First-principles data

| Compound | Space group | Case | Functional | Remark | Result |
|---|---|---|---|---|---|
| 4H-SiC | - | Fᵢ–B_C complex, 4H polytype, charge +1, spin 1/2, on the quasi-cubic site of C, about Cs symmetry, nucleus: C with 4 Si at 1.84 to 1.91 Å, 2.92 Å from the atom with the most spin | DFT-HSE06 | - | carbon-13 contact hyperfine coupling 25.7 MHz; axial component b of the carbon-13 hyperfine tensor (A∥ = a + 2b) 11.1 MHz; Voronoi spin population of the atom 0.101 electrons; local s-channel spin population (PAW-sphere projection) 0.005 electrons; site-projected net spin of p character (PAW sphere) 0.059 electrons |
| gas-phase ion-pair formation e⁻ + SiCl2(OiPr) → SiCl2⁻ + OiPr⁺ (rearranged) + e⁻ | - | - | CCSD(T)//ωB97X-D3(BJ) | not checked against measurements | thermodynamic threshold energy at 0 K 7.67 eV |
| Cu2O(100) with 5.6 bridging OH per nm² (a model of copper's native oxide) | - | reaction C5H7O2* + H* → Hacac at a full inhibitor layer of acetylacetone (enol) (bound by Hacac + OH* → C5H7O2* + H2O; 2.8 per nm²), 1.43 nm² cell | rev-vdW-DF2//r²SCAN+rVV10 | r2SCAN+rVV10 missed its lab check on layers' densities and losses | reaction energy to the adsorbed products 1.70 eV; reaction energy ΔE, products fully separated 2.72 eV; desorption energy of the gaseous by-product 1.01 eV |
| pristine TiN(100) against an amorphous SiO₂ surface carrying 4.1 OH groups per nm² | - | initial uptake of bis(tert-butylimido)bis(dimethylamido)molybdenum after the inhibitor butanethiol (100 Pa; a full layer wherever it stays), precursor at 10 Pa | transition-state theory on r²SCAN+rVV10 (no better than guessing on published processes) | this method missed its lab check on sticking probabilities; first steps on ideal surfaces, not a film's selectivity; one patch of a glass that a learned potential made; the slab has a lower form; this approach missed its lab check on selectivity; uptake on SiO2 may be too high; uptake on TiN(100) is rough | log10 of the uptake rate on TiN(100) over that on SiO₂ at 150 °C -74.5; log10 of the uptake rate on TiN(100) over that on SiO₂ at 250 °C -62.4; log10 of the uptake rate on TiN(100) over that on SiO₂ at 350 °C -54.1 |
| surface decomposition of SiH₂F* to SiH₂* + F* on the Si termination of NbSi₂(10-12) | - | - | optB88-vdW//rev-vdW-DF2 | the same calculation in rev-vdW-DF2 missed its lab check; the surface itself rearranges | activation energy (Ea) relative to the adsorbed reactant state 0.31 eV |
| Co segregant at the Ta-terminated Mo(110)/WC-type TaN(0001) coincidence interface | - | one solute atom per 1.05 nm², matched at 15:14 surface cells, rotated by 0.4°, TaN strained by 1.4% and -0.7% | RPBE | the same calculation in r2SCAN missed its lab check; an idealized interface, with no sites tried inside the TaN | Rice-Wang change in work of separation per solute atom, solute on the TaN fracture surface (negative if embrittling) -0.43 eV |
| P at the coincidence interface of Ir(111) with Ta-terminated WC-type TaN(0001) | - | one solute atom per 1.02 nm², matched at 16:13 surface cells, rotated by 13.9°, TaN strained by 2.7% and 2.7% | DFT-r2SCAN | not checked against measurements; an idealized interface, with no sites tried inside the TaN | min E_seg vs. substitutional solute in bulk Ir (E_seg < 0: segregation favored) -1.22 eV |
| wurtzite GaN with Mg on 4.17% of the cation sites and Nb on 2.08% of the cation sites | - | stress-free, one quasi-random Ga45Mg2NbN48 cell | DFT (LDA) | not checked against measurements | piezoelectrically stiffened longitudinal sound velocity along the c axis 7.96 km/s |
| isolated Na⁰–Sb⁰ atom pair | - | lowest electronic state found, relative to the separate atoms | scalar-relativistic ωB97M-V | not checked against measurements | two-body interaction energy at 1.8 Å separation 4.934 eV; two-body interaction energy at 2 Å separation 2.154 eV; two-body interaction energy at 2.2 Å separation 0.355 eV; two-body interaction energy at 2.4 Å separation -0.642 eV; two-body interaction energy at 2.6 Å separation -1.120 eV |
| β-Si3N4 | P63/m | interstitial Ir, net spin 0 μB at charge +3 and 1 μB at charge +2 | DD-r²SCAN | - | triple donor level (+3/+2) above Ev 0.88 eV; triple donor level (+3/+2) below Ec 6.07 eV |
| isolated Si⁰–Sb⁰ atom pair | - | lowest electronic state found, relative to the separate atoms | scalar-relativistic LDA | not checked against measurements | two-body interaction energy at 1.3 Å separation 32.30 eV; two-body interaction energy at 1.4 Å separation 20.64 eV; two-body interaction energy at 1.5 Å separation 12.41 eV; two-body interaction energy at 1.6 Å separation 6.610 eV; two-body interaction energy at 1.8 Å separation -0.130 eV; two-body interaction energy at 2 Å separation -2.968 eV |
| amorphous In-Ga-Zn oxide (In:Ga:Zn = 5:1:3) | - | nearest metal to an H on metal at an O vacancy holding one H (charge +1) | r²SCAN ΔSCF | not checked against measurements; a learned potential made the glass; some sites aren't minima in HSE06; some sites include a lasting rearrangement of the glass | intersite spread in the chemical shift of the In 3d photoelectron binding energy (1σ, restricted to the 6 sites where that atom is In) 0.30 eV |
| tetragonal TiAlN₂ | I4₁/amd | F hopping between interstitial positions, at rest F takes a site of N and pushes that atom out, in the slowest direction, within the (001) plane | r²SCAN + harmonic transition-state theory | not checked against measurements; most of the impurity would be trapped at vacancies, so a measured diffusivity would be lower; reaching this path from the most stable site may cost more | log10 diffusivity (m²/s, T = 100 °C) -20.0; log10 diffusivity (m²/s, T = 400 °C) -14.4; log10 diffusivity (m²/s, T = 800 °C) -11.7; activation energy for diffusion from the Arrhenius slope at 400 °C 0.94 eV; log₁₀[D₀/(m² s⁻¹)] at 400 °C -7.3 |
| α-quartz SiO2 | P3221 | B on Si's site next to Ge on Si's site, charge 0, spin 1/2, about C1 symmetry, nucleus: Si with 4 O at 1.61 to 1.62 Å, 3.65 Å from the atom with the most spin | DFT-HSE06 | the isotropic part lacks core polarization | eigenvalue of A(²⁹Si) closest to zero 0.34 MHz; ²⁹Si principal hyperfine coupling constant (intermediate in magnitude) 1.22 MHz; silicon-29 hyperfine interaction along the principal axis of strongest coupling 1.34 MHz |
| the reaction Ru(acac)2(CO)2(g) + 18 O3(g) → Ru(s) + 12 CO2(g) + 7 H2(g) + 18 O2(g) | - | acac: acetylacetonate | ωB97M(2) with measured sublimation enthalpies | the same calculation in ωB97M-V missed its lab check | ΔHr at 298 K -69.91 eV |
| tetragonal (P42/nmc) HfO2 with La on 3.12% of the cation sites, Sc on 3.12% of the cation sites and compensating vacancies on 1.56% of the O sites | - | stress-free, one quasi-random Hf30LaScO63 cell | DFT-HSE06 | the same calculation in r2SCAN+rVV10 missed its lab check; the tetragonal cell is distorted, and is tetragonal only on average | orientationally averaged static dielectric constant, clamped cell 30.3; ε_min^S (static, smallest principal value) 23.6; intermediate principal static κ at fixed strain 31.1; largest principal static relative permittivity ε^S 36.3 |
| low-density amorphous structure of InGaZnO₄ at 4.75 grams per cubic centimetre | - | O atom (bonded to 2 In, 1 Ga and 1 Zn; to 1 In, 1 Ga and 1 Zn without the defect; 3.83 Å from the defect) at interstitial H (charge +1; as a hydroxyl; nearest metals Ga at 2.5 Å, Ga at 2.7 Å, In at 2.8 Å, Ga at 3.3 Å and Ga at 3.9 Å) | DFT-r2SCAN | not checked against measurements; a learned potential made the glass; includes a lasting rearrangement of the glass; without the cell's charged background, about 0.2 eV higher per unit of positive charge; with the core hole its sign may differ | initial-state O 1s binding energy relative to the average for oxygen in the defect-free film 0.69 eV; O 1s BE shift (initial state only, same atom, defective minus pristine) 0.27 eV |
| rutile SnO2 | P42/mnm | N on O's site next to Zn on Sn's site, charge +3 | DFT-r2SCAN | such values missed their lab check | O 1s binding energy shift relative to defect-free bulk in the initial-state approximation (single atom 1.9 Å from the defect centre) 4.16 eV; O 1s binding energy shift relative to defect-free bulk in the initial-state approximation (single atom 2.0 Å from the defect centre) 3.75 eV; O 1s binding energy shift relative to defect-free bulk in the initial-state approximation (single atom 2.1 Å from the defect centre) 0.93 eV; O 1s binding energy shift relative to defect-free bulk in the initial-state approximation (single atom 2.2 Å from the defect centre) 0.63 eV; O 1s binding energy shift relative to defect-free bulk in the initial-state approximation (single atom 2.6 Å from the defect centre) 0.70 eV; O 1s binding energy shift relative to defect-free bulk in the initial-state approximation (single atom 3.3 Å from the defect centre) 1.35 eV |
| outward hopping of C atoms at the CoSi₂(110) surface with Co/Si termination | - | 1.2 C atoms/nm², from its most stable site up to 2.15 Å deep to that on the surface | BEEF-vdW + harmonic transition-state theory on rescaled rev-vdW-DF2 geometries and vibrations | not checked against measurements; a lower route may have been missed | lg(k/s⁻¹) at 200 °C 10.0; lg(k/s⁻¹) at 300 °C 10.5; lg(k/s⁻¹) at 400 °C 10.9 |
| amorphous In-Ga-Zn oxide (In:Ga:Zn = 2:2:1) | - | Ga atom (bonded to 5 O; 3.48 Å from the defect) at interstitial H (charge -1; as a hydroxyl; nearest metals Ga at 2.4 Å, Zn at 2.6 Å, Zn at 2.6 Å, In at 2.8 Å and Ga at 2.9 Å) | DFT-r2SCAN | such values missed their lab check; a learned potential made the glass; it may ionize in a larger cell; metals trap two of the electrons, and in HSE06 such forms are almost never as stable as charge +1 | ⁷¹Ga quadrupolar coupling constant C_Q -25.7 MHz; electric field gradient asymmetry parameter 0.89 |
| the gas-phase reaction Si(SiMe3)(OMe)3 → Si(OMe)3 + SiMe3 | - | - | ωB97M-V//PBE0-D3(BJ) | - | bond dissociation enthalpy, ΔH_298 350.5 kJ/mol; ΔG_rxn at 298 K and 1 bar 297 kJ/mol; ΔG_rxn at 500 K and 1 bar 259 kJ/mol; ΔG_rxn at 700 K and 1 bar 222 kJ/mol |
| sinoite (Si₂N₂O) | - | Hᵢ–N_O complex, charge +1, spin 1/2, about Cs symmetry, nucleus: N with 3 Si at 1.70 to 1.74 Å, 2.74 Å from the atom with the most spin, mean of 2 alike | PBEsol on HSE06 geometries | - | isotropic ¹⁴N hfcc 0.78 MHz; axial part b of the ¹⁴N hyperfine interaction (A∥ = a_iso + 2b) 2.97 MHz; ¹⁴N nuclear quadrupole coupling constant -1.62 MHz; Voronoi spin population of the atom 0.057 electrons |
| amorphous In-Ga-Zn-O (In:Ga:Zn = 1:3:6) | - | O atom (bonded to 1 Ga and 2 Zn; 3.03 Å from the defect) at an O vacancy holding one H (charge +1; as H on metal; the missing O was bonded to 1 Ga and 3 Zn; nearest metals Zn at 1.7 Å, Zn at 1.9 Å, Zn at 2.2 Å, Ga at 2.9 Å and Zn at 2.9 Å) | HSE06 on r²SCAN geometries | such values missed their lab check; a learned potential made the glass | ¹⁷O QCC (C_Q) 5.75 MHz |
| gaseous ZrFCl3 | - | name: trichlorofluorozirconium | r²SCAN-D4//ωB97X-D3(BJ) | - | IE_v 11.34 eV |